The etch step *AlCl + HCl(g) → *AlCl-Cl + H (on 1 Cl) (HCl splitting its H-Cl bond) on surface-chlorinated α-Al2O3(0001) with terminal Cl and bridging OH coverages of 5.1 and 5.1 nm⁻², respectively (1.37 nm² supercell) was studied in rev-vdW-DF2//r2SCAN+rVV10 (remark: not checked against measurements), where its activation energy from the adsorbed state equals 0.50 eV, its E(TS) − E(separated reactants) equals 0.33 eV and its effective activation energy Ea,eff (greatest rise from any state to any later state) equals 0.50 eV.
Within PBE0-D3(BJ)//ωB97X-D3(BJ), the gas-phase EI fragmentation pathway SnOI + e⁻ → SnO + I⁺ + 2e⁻ (remark: not checked against measurements) is found to have a thermochemical onset at 0 K of 11.37 eV.
A Zn atom (bonded to 4 O; 3.72 Å from the defect) at an O vacancy (charge 0; the missing O was bonded to 2 Ga and 1 Zn; nearest metals Ga at 1.6 Å, Ga at 1.6 Å, Zn at 2.9 Å, Zn at 3.4 Å and Zn at 3.4 Å) in amorphous Ga-Zn oxide (Ga:Zn = 1:2) was studied in r²SCAN (remark: not checked against measurements; a learned potential made the glass; includes a lasting rearrangement of the glass; with the core hole its sign may differ), where its Zn 1s binding energy shift in the initial-state approximation, relative to the Zn mean in the pristine film equals 0.27 eV and its defect-induced initial-state shift in the Zn 1s binding energy of the same atom equals -0.10 eV.
Within r²SCAN, ZrTe3 in P2_1/m (r2SCAN-relaxed structure, b < a < c) (remark: without dispersion, so weakly bound layers or chains may lie too far apart) is found to have a product of bulk resistivity and electron mean free path ρ0λ (constant λ, conductivity averaged over directions) of 40.9 ×10⁻¹⁶ Ω m².
Within r²SCAN, diffusion of the interstitial O along the Σ5 (310)[001] symmetric tilt grain boundary in CsCl-type RuAl (remark: not checked against measurements) is found to have an energy barrier to migration along [001] of 0.83 eV, an energy barrier to migration along [1-30] of 2.73 eV, an excess migration barrier over bulk for the easiest direction of -0.77 eV and a migration barrier in the easiest direction minus the bulk's, plus the segregation energy of -2.46 eV.
Within RPBE ΔSCF on r2SCAN+rVV10 geometries, an In atom (bonded to 3 Ru of the surface) of reacted InCl3 (split into In (on Ru) and 3 × Cl (on Ru)) on Ru(0001) with one hcp-bound O atom per four top-layer Ru atoms (2×2 periodicity) (adsorbed at an areal density of 0.99/nm²) (remark: not checked against measurements; other products may be lower) is found to have an indium 3d5/2 core-electron binding energy shift (ΔCEBE) from In bonded to 3 Cl in gaseous InCl3, after addition of the work function of the surface without adsorbate of -4.09 eV.
the surface reaction Ta(NH)F2(ads) → Ta(HF)NF(ads) on N-terminated ε-TaN(10-11) was studied in r2SCAN+rVV10//rev-vdW-DF2 (remark: the same calculation in rev-vdW-DF2 missed its lab check), where its ETS − EIS, with the adsorbed reactant as initial state equals 2.28 eV.
a (0001) slab in vacuum with 10 cation layers cleaved from bulk wurtzite AlN (space group P6_3mc) (clean surface) was studied in PBEsol on r2SCAN+rVV10 geometries (remark: not checked against measurements; unsure, as the film's gap is nearly or fully closed in r2SCAN+rVV10; includes the effect of the field from its faces' net charge), where its surface excess energy per unit area relative to the parent crystal, averaged over both sides equals 3.742 J m⁻² and its energy referenced to the bulk hexagonal wurtzite (P63mc) crystal equals 389.2 meV per cation.
the formation of Ti(OH)3(OP(O)(OH)2) and NH3 from H3PO4 and Ti(OH)3(NH2) in water (1 M undissociated species in pure water, implicit solvent only) was studied in PBE0-D3(BJ)/SMD//B3LYP-D4 (remark: checked against only a few measurements), where its ΔG_rxn at 25 °C equals -28.3 kJ mol⁻¹.
W in Im-3m (under uniaxial tension along [100], all other stress components relaxed) was studied in r²SCAN, where its min. W-W distance at max. stress (neighbors defined at zero strain) equals 2.81 Å and its maximum W-W distance at maximum stress among pairs that are neighbors at zero strain equals 3.64 Å.
a supported Sn cluster of 4 atoms on α-SiO2(101) (cristobalite) with 4.9 single SiOH/nm² (before reaction with the surface) was studied in r2SCAN+rVV10 (remark: this method missed its lab check), where its energy of the heaped or upright form less the flat-lying form equals 0.07 eV.
Within LAK on r2SCAN geometries, a Ga atom (bonded to 6 O at 1.92 to 2.22 Å) in a-InGaZnO4 (quenched, defect-free, sample ID 6) (remark: such values missed their lab check; a learned potential made the glass) is found to have a nuclear quadrupole coupling constant C_Q of ⁷¹Ga of 12.2 MHz.